{"compound": "gas-phase protolysis Cu(iPr-amd) + N2H4 → Cu(NH2NH) + HiPr-amd", "system": "HiPr-amd: N,N'-diisopropylacetamidine, iPr-amd: N,N'-diisopropylacetamidinate", "method": "ωB97X-D3(BJ)", "reaction entropy change ΔS at 298 K and a pressure of 1 bar [J/(mol K)]": 24.9}
{"compound": "the gas-phase protolysis IrCl3 + HCOOH → Ir(HCOO)Cl2 + HCl", "method": "ωB97X-D3(BJ)", "reaction entropy change ΔS at 298 K and a pressure of 1 bar [J/(mol K)]": -39.9, "ZPE correction to ΔH_rxn [kJ mol⁻¹]": -9.9}
{"compound": "the gas-phase abstraction Ir(EtCp)(CO)2 + Cl → Ir(cyclo[C(CHCH3)CHCHCHCH])(CO)2 + HCl", "method": "ωB97X-D3(BJ)", "reaction entropy change ΔS at 298 K and a pressure of 1 bar [J/(mol K)]": 37.5, "ZPE correction to ΔH_rxn [kJ mol⁻¹]": -19.8}
{"compound": "gas-phase oxidative addition Ir(C2H4)Cp + HBr → IrH(C2H4)CpBr", "method": "ωB97X-D3(BJ)", "reaction entropy change ΔS at 298 K and a pressure of 1 bar [J/(mol K)]": -151.8, "ZPE correction to ΔH_rxn [kJ mol⁻¹]": 17.1}
{"compound": "gas-phase ligand-exchange reaction MoCl4 + GeH4 → MoHCl3 + GeH3Cl", "method": "ωB97X-D3(BJ)", "reaction entropy change ΔS at 298 K and a pressure of 1 bar [J/(mol K)]": 27.3, "ZPE correction to ΔH_rxn [kJ mol⁻¹]": 1.0}
{"compound": "gas-phase ligand-exchange reaction IrCl(CO)3 + SiH2I2 → IrI(CO)3 + SiH2ClI", "method": "ωB97X-D3(BJ)", "reaction entropy change ΔS at 298 K and a pressure of 1 bar [J/(mol K)]": 2.0, "ZPE correction to ΔH_rxn [kJ mol⁻¹]": 0.8}
{"compound": "gas-phase ligand-exchange reaction Ti(CH3)Cl3 + Al(C2H5)3 → Ti(C2H5)(CH3)Cl2 + Al(C2H5)2Cl", "method": "ωB97X-D3(BJ)", "reaction entropy change ΔS at 298 K and a pressure of 1 bar [J/(mol K)]": 17.8, "ZPE correction to ΔH_rxn [kJ mol⁻¹]": -1.5}
{"compound": "the gas-phase ligand exchange Ir(Me-amd)(CO)2 + Zn(C2H5)2 → Ir(C2H5)(CO)2 + Zn(Me-amd)(C2H5)", "system": "Me-amd: N,N'-dimethylacetamidinate", "method": "ωB97X-D3(BJ)", "reaction entropy change ΔS at 298 K and a pressure of 1 bar [J/(mol K)]": -6.8, "ZPE correction to ΔH_rxn [kJ mol⁻¹]": -3.5}
{"compound": "abstraction reaction RuCl2(CO)3 + SiCl3 → RuCl(CO)3 + SiCl4 in the gas phase", "method": "ωB97X-D3(BJ)", "reaction entropy change ΔS at 298 K and a pressure of 1 bar [J/(mol K)]": -15.0, "ZPE correction to ΔH_rxn [kJ mol⁻¹]": -0.6}
{"compound": "gas-phase abstraction ScCp2Cl + SiH3 → ScCp2 + SiH3Cl", "method": "ωB97X-D3(BJ)", "reaction entropy change ΔS at 298 K and a pressure of 1 bar [J/(mol K)]": 4.0, "ZPE correction to ΔH_rxn [kJ mol⁻¹]": 1.9}
{"compound": "gas-phase ligand-exchange reaction RuOF4 + SiH(CH3)3 → RuH(O)F3 + SiF(CH3)3", "method": "ωB97X-D3(BJ)", "remark": "a species has a lower, rearranged form", "reaction entropy change ΔS at 298 K and a pressure of 1 bar [J/(mol K)]": 16.6, "ZPE correction to ΔH_rxn [kJ mol⁻¹]": 0.1}
{"compound": "gas-phase ligand-exchange reaction MoO2(CH3)Cl + Al(CH3)3 → MoO2(CH3)2 + Al(CH3)2Cl", "method": "ωB97X-D3(BJ)", "reaction entropy change ΔS at 298 K and a pressure of 1 bar [J/(mol K)]": 3.0, "ZPE correction to ΔH_rxn [kJ mol⁻¹]": 0.3}
{"compound": "gas-phase formation of Sn(OOH)Cl and HCl from SnCl2 and H2O2 by protonolysis", "method": "ωB97X-D3(BJ)", "reaction entropy change ΔS at 298 K and a pressure of 1 bar [J/(mol K)]": -17.7, "ZPE correction to ΔH_rxn [kJ mol⁻¹]": -9.7}
{"compound": "Mo(CH2CHCHCH2)2 + HI → MoH(CH2CHCHCH2)2I (gas phase, oxidative addition)", "method": "ωB97X-D3(BJ)", "remark": "a species has a lower, rearranged form", "reaction entropy change ΔS at 298 K and a pressure of 1 bar [J/(mol K)]": -169.6, "ZPE correction to ΔH_rxn [kJ mol⁻¹]": 21.5}
{"compound": "gas-phase formation of TaCl3F2 and HF from TaCl2F3 and HCl by protonolysis", "method": "ωB97X-D3(BJ)", "reaction entropy change ΔS at 298 K and a pressure of 1 bar [J/(mol K)]": -12.5, "ZPE correction to ΔH_rxn [kJ mol⁻¹]": 4.1}
{"compound": "gas-phase reaction HfCpCl3 + Si(OSiH3)3 → HfCpCl2 + SiCl(OSiH3)3", "system": "second reactant: a molecular model of an E′ centre, which is a threefold Si with an unpaired electron; surface modeled: silica", "method": "ωB97X-D3(BJ)", "reaction entropy change ΔS at 298 K and a pressure of 1 bar [J/(mol K)]": -11.7}
{"compound": "the gas-phase ligand exchange MoH(O)2Cl + AlH3 → MoH2(O)2 + AlH2Cl", "method": "ωB97X-D3(BJ)", "reaction entropy change ΔS at 298 K and a pressure of 1 bar [J/(mol K)]": 5.9, "ZPE correction to ΔH_rxn [kJ mol⁻¹]": 3.7}
{"compound": "gas-phase ligand exchange Rh(MeCp)(chd) + AlCl3 → Rh(chd)Cl + Al(MeCp)Cl2", "system": "chd: 1,3-cyclohexadiene", "method": "ωB97X-D3(BJ)", "reaction entropy change ΔS at 298 K and a pressure of 1 bar [J/(mol K)]": 24.3, "ZPE correction to ΔH_rxn [kJ mol⁻¹]": -0.4}
{"compound": "the gas-phase protolysis ScCp2Cl + N2H4 → Sc(NH2NH)CpCl + CpH", "method": "ωB97X-D3(BJ)", "reaction entropy change ΔS at 298 K and a pressure of 1 bar [J/(mol K)]": 15.9, "ZPE correction to ΔH_rxn [kJ mol⁻¹]": -6.5}
{"compound": "gas-phase reaction Hf(CH3)2Cp2 + Si(NH2)4 → Hf(CH3)2(NH2)Cp + Si(NH2)3(cyclo[CHCHCHCHCH])", "system": "second reactant: a molecular model of an amino group; surface modeled: silicon nitride", "method": "ωB97X-D3(BJ)", "reaction entropy change ΔS at 298 K and a pressure of 1 bar [J/(mol K)]": 69.7, "ZPE correction to ΔH_rxn [kJ mol⁻¹]": -15.5}
{"compound": "gas-phase reaction LaCp2(OiPr) → LaCp2 + OiPr", "method": "PBE0-D3(BJ)", "remark": "not checked against measurements", "molar reaction entropy Δ_rS_m at 298 K and 1 bar [J/(mol K)]": 170}
{"compound": "the gas-phase ligand exchange MoCp2Cl2 + AlCl3 → MoCpCl3 + AlCpCl2", "method": "ωB97X-D3(BJ)", "reaction entropy change ΔS at 298 K and a pressure of 1 bar [J/(mol K)]": 50.4, "ZPE correction to ΔH_rxn [kJ mol⁻¹]": -6.8}
{"compound": "gas-phase reaction Mo(MeCp)(CO)(NO) + Si(NH2)(OSiH3)3 → MoH(NHSi(OSiH3)3)(MeCp)(CO)(NO)", "system": "second reactant: a molecular model of an amino group on oxide; surface modeled: silicon oxynitride", "method": "ωB97X-D3(BJ)", "remark": "the path may end in a higher isomer of the product", "reaction entropy change ΔS at 298 K and a pressure of 1 bar [J/(mol K)]": -223.5, "ZPE correction to ΔH_rxn [kJ mol⁻¹]": -0.7}
{"compound": "gas-phase ligand-exchange reaction NbBr5 + SiH2Cl2 → NbHBr4 + SiHBrCl2", "method": "ωB97X-D3(BJ)", "reaction entropy change ΔS at 298 K and a pressure of 1 bar [J/(mol K)]": 17.8, "ZPE correction to ΔH_rxn [kJ mol⁻¹]": 0.4}
{"compound": "gas-phase formation of Si(OH)4 and CH4 from Si(CH3)(OH)3 and H2O by protonolysis", "method": "ωB97X-D3(BJ)", "reaction entropy change ΔS at 298 K and a pressure of 1 bar [J/(mol K)]": -30.9, "ZPE correction to ΔH_rxn [kJ mol⁻¹]": 3.9}
{"compound": "gas-phase protolysis Ti(N(CH3)2)2Cl2 + CH3OH → Ti(N(CH3)2)(CH3O)Cl2 + HN(CH3)2", "method": "ωB97X-D3(BJ)", "reaction entropy change ΔS at 298 K and a pressure of 1 bar [J/(mol K)]": 8.2, "ZPE correction to ΔH_rxn [kJ mol⁻¹]": 2.6}
{"compound": "protonolysis reaction MoF5 + HN(CH3)2 → Mo(N(CH3)2)F4 + HF in the gas phase", "method": "ωB97X-D3(BJ)", "reaction entropy change ΔS at 298 K and a pressure of 1 bar [J/(mol K)]": -37.7, "ZPE correction to ΔH_rxn [kJ mol⁻¹]": -5.7}
{"compound": "gas-phase reaction HfI4 + Si(OSiH3)3 → HfI3 + SiI(OSiH3)3", "system": "second reactant: a molecular model of an E′ centre, which is a threefold Si with an unpaired electron; surface modeled: silica", "method": "ωB97X-D3(BJ)", "reaction entropy change ΔS at 298 K and a pressure of 1 bar [J/(mol K)]": 0.0}
{"compound": "gas-phase ligand-exchange reaction ReF6 + BCl3 → ReClF5 + BCl2F", "method": "ωB97X-D3(BJ)", "reaction entropy change ΔS at 298 K and a pressure of 1 bar [J/(mol K)]": 17.8, "ZPE correction to ΔH_rxn [kJ mol⁻¹]": 3.0}
{"compound": "gas-phase ligand-exchange reaction SiBr4 + SiH(CH3)3 → SiHBr3 + SiBr(CH3)3", "method": "ωB97X-D3(BJ)", "reaction entropy change ΔS at 298 K and a pressure of 1 bar [J/(mol K)]": 15.4, "ZPE correction to ΔH_rxn [kJ mol⁻¹]": 1.9}
{"compound": "gas-phase protolysis TiHCpCl2 + H2 → TiH2CpCl + HCl", "method": "ωB97X-D3(BJ)", "reaction entropy change ΔS at 298 K and a pressure of 1 bar [J/(mol K)]": 31.0, "ZPE correction to ΔH_rxn [kJ mol⁻¹]": 2.1}
{"compound": "gas-phase protolysis Si(CH3)3(N(CH3)2) + HBr → SiBr(CH3)2(N(CH3)2) + CH4", "method": "ωB97X-D3(BJ)", "reaction entropy change ΔS at 298 K and a pressure of 1 bar [J/(mol K)]": -10.8, "ZPE correction to ΔH_rxn [kJ mol⁻¹]": 10.2}